First-principles data

Calculations on orthorhombic CaSnGe6Se8 (No. 71) with r2SCAN yield a magnetic moment of 0.00 μB/atom.
Calculations on monoclinic CoGaNbS4 (No. 11) with r²SCAN+rVV10 yield a formation energy from the elements of -0.89 eV/atom.